Simulation summary

Compound & Space group & Method & Remark & Result \\
\hline
Sc4CoRh3 & No. 47 & DFT (r2SCAN) & - & free-carrier plasma frequency 3.55 eV; √⟨v_F²⟩ 5.20 ×10⁵ m/s; product of resistivity and mean free path 23.1 ×10⁻¹⁶ Ω m²; smallest intraband plasma frequency 2.88 eV; largest principal plasma frequency 3.85 eV; ρλ product along the best axis 21.4 ×10⁻¹⁶ Ω m² \\
Rb6SnCl8 & No. 148 & hybrid DFT (HSE06) & - & calculated smallest direct band-gap energy Eg,dir 4.77 eV; calculated fundamental gap including spin–orbit effects 4.58 eV; calculated minimum direct band gap with spin-orbit coupling 4.64 eV \\
Fe6NiPt12 & R-3 & DFT (r2SCAN) & - & size of the spin moment per iron atom with spin-orbit interaction included 3.37 μ_B; size of the spin moment per nickel atom with spin-orbit interaction included 0.90 μ_B; size of the spin moment per platinum atom with spin-orbit interaction included 0.38 μ_B; net spin moment μS from a spin-orbit calculation 24.85 μB per formula unit \\
CeRu4B4 & I41/acd & DFT (r2SCAN) & - & second-order elastic constant C11 454 GPa; second-order elastic constant C12 150 GPa; second-order elastic constant C13 172 GPa; second-order elastic constant C33 447 GPa; second-order elastic constant C44 142 GPa; second-order elastic constant C66 111 GPa \\
C14H14Au2Cl2FeO2 & P-1 & r2SCAN+rVV10 & - & electric field gradient Vzz at Fe 9.70 ×10²¹ V/m²; η of the EFG at Fe 0.59 \\
TiTa2B2 & No. 127 & DFT (r2SCAN) & metallic, and in good metals electrons carry most of the heat & Pugh's ratio B/G 1.39; vl 6.41 km/s; transverse sound velocity 3.88 km/s; mean sound speed 4.29 km/s; θ_Debye 556 K; κL,min 1.5 W/(m K) \\
BaPd2Al & No. 194 & DFT (r2SCAN) & - & ratio of absorption cross-section to particle volume for a small sphere suspended in water at wavelengths of 400 to 700 nm 29 μm²/μm³; ratio of absorption cross-section to particle volume for a small sphere suspended in water at wavelengths of 700 to 1350 nm 5.3 μm²/μm³ \\
KNaVSe3 & No. 15 & r2SCAN+rVV10 & - & calculated smallest direct band-gap energy Eg,dir 0.51 eV \\